Calculated properties

CaSn2Te3 (P-3m1)
functional: DFT-PBEsol
median optical transition energy: 2.417 eV

RbAlSe2O8 (P-3m1), pressurized to 8 GPa
functional: DFT-r2SCAN
median optical transition energy: 11.93 eV

SnGe3Se3Te (Amm2), +2% biaxial strain in the (100) plane, other dimensions held
functional: HSE06+BSE
median optical transition energy: 1.886 eV

Ba2BiTaO6 (C2/m), +1.5% uniaxial strain along [001]
functional: TASK
median optical transition energy: 8.198 eV

SnPt2S4Se2 (P3m1)
functional: rev-vdW-DF2
median optical transition energy: 2.301 eV

Rb2Na2Cu2SbP (Pm)
functional: DFT-PBEsol
median optical transition energy: 2.971 eV

CuAlW2O8 (P-3m1)
functional: DFT-r2SCAN
median optical transition energy: 7.738 eV

LaLu2TaO7 (Cmcm), -0.75% (001) biaxial strain
functional: DFT-PBEsol
median optical transition energy: 8.444 eV
elastic strain energy: 1.705 meV/atom
half-trace of the in-plane stress tensor (compression negative): -2.426 GPa

Ba3GeTe4 (P4/mmm)
functional: TASK
median optical transition energy: 3.650 eV

HfSeTe (I2_12_12_1)
functional: DFT-r2SCAN
median optical transition energy: 4.366 eV

FeNiHf2O6 (R3)
functional: DFT-r2SCAN
median optical transition energy: 7.219 eV

Mg2ZrTiO6 (R3)
functional: DFT-PBEsol
median optical transition energy: 7.078 eV

ScB3N4 (Amm2), ordered variant in Imm2
functional: DFT-r2SCAN
median optical transition energy: 6.385 eV

AgAlGeS4 (C2)
functional: DFT-PBEsol
remark: doubtful: it relaxed to a cell whose proportions differ from the given one's by over 8%
median optical transition energy: 5.419 eV
ΔE relative to the I-4 configuration: 41.55 meV/atom

H4GeNCl3 (R3)
functional: OFR2
median optical transition energy: 7.418 eV

BaSiO3 (P212121), -1.2% biaxial strain in the (001) plane
functional: DFT-PBEsol
median optical transition energy: 10.79 eV
elastic strain energy: 2.146 meV/atom
half-trace of the in-plane stress tensor (compression negative): -1.641 GPa

Cs3SF (Pm-3m), fixed Rb3SF cell
functional: DFT-r2SCAN
median optical transition energy: 7.809 eV

Ta3SBr7 (Cm), -1.5% [010] uniaxial strain
functional: r²SCAN+D3(BJ)
median optical transition energy: 5.336 eV
elastic strain energy: 1.960 meV/atom
σ_uniaxial (tensile > 0): -1.639 GPa

InAl4BN6 (Cm)
functional: DFT-PBEsol
median optical transition energy: 7.761 eV

β-HgS (F-43m), +3.6% uniaxial strain along [110]
functional: mBJ
median optical transition energy: 4.300 eV

BaAlInPo4 (I222)
functional: DFT-HSE06
median optical transition energy: 4.250 eV

thortveitite (scandium disilicate) (C2/m), pressurized to 10 GPa
functional: TASK
median optical transition energy: 12.18 eV

germane (I-43m)
functional: mBJ
median optical transition energy: 10.86 eV

Cu2CdSiTe4 (C2)
functional: DFT-PBEsol
median optical transition energy: 2.891 eV
ΔE relative to the I-42m configuration: 17.18 meV/atom

AlAsSiS (P3m1), +1% biaxial strain in the (0001) plane
functional: DFT (LDA)
median optical transition energy: 4.470 eV

tetragonal scheelite bismuth vanadate
functional: DFT-PBEsol
median optical transition energy: 5.378 eV

ordered ZnSe0.125Te0.875 (Pmm2), strained +3.6% in shear between [100] and [001]
functional: optB88-vdW+U
median optical transition energy: 4.362 eV
elastic strain energy: 3.405 meV/atom
tangential stress: 1.072 GPa

Cu2MoSe4 (I-42m), strained +3.6% in shear between [100] and [001]
functional: r²SCAN+rVV10
median optical transition energy: 3.422 eV
elastic strain energy: 1.178 meV/atom
tangential stress: 0.452 GPa

HgPbS (P3m1)
functional: rev-vdW-DF2
median optical transition energy: 2.713 eV

silicon (P4_2/mnm)
functional: DFT-r2SCAN
median optical transition energy: 4.159 eV
total energy with respect to the P43212 structure: -62.06 meV/atom

ordered Hf0.75Ti0.25Se2 (R-3m)
functional: r²SCAN+D3(BJ)
median optical transition energy: 2.712 eV

SrSbAsO6 (P312), strained +4.5% in shear between [1-100] and [0001]
functional: DFT-r2SCAN
median optical transition energy: 10.65 eV
elastic strain energy: 3.935 meV/atom
tangential stress: 2.061 GPa